{"compound": "dried amorphous SiO2, with strained, exposed Si and 1.4 free OH per nm²", "system": "Si atom (bonded to 3 C and N) of intact adsorbed SiMe3(NMe2), coverage 0.69 per nm²", "method": "r2SCAN ΔSCF on r2SCAN+rVV10 geometries", "remark": "not checked against measurements; one small patch, and a learned potential made the glass; the surface is metastable, as it has a lower form", "Si 2p3/2 BE shift relative to gas-phase TMSDMA (Si bonded to N and 3 C) [eV]": 1.24, "initial-state part of the Si 2p3/2 shift (relative to Si bonded to N and 3 C in gaseous SiMe3(NMe2)) [eV]": 1.94, "final-state (screening) part of the Si 2p3/2 shift (relative to Si bonded to N and 3 C in gaseous SiMe3(NMe2)) [eV]": -0.70}
{"compound": "fluorinated α-Al2O3(0001), with 15.3 bridging F per nm²", "system": "Si atom (in SiH2; bonded to 2 H, and to F and Al of the surface) of reacted SiH2 (turned into FH2Si (with F from the slab, on Al)), coverage 0.73 per nm²", "method": "HSE06 ΔSCF on r2SCAN+rVV10 geometries", "remark": "not checked against measurements; other products may be lower", "E_B(Si 2p3/2) − E_B(Si 2p3/2 of Si bonded to 2 H in gas-phase SiH2) [eV]": -1.70}